DFT results

## CH3CCH adsorbed on Mo(321)
rev-vdW-DF2 results
smallest bond length between C of the adsorbate and Mo of the surface: 2.17 Å
longest C–H bond in the adsorbed species: 1.11 Å
longest C-C bond length in the adsorbate: 1.52 Å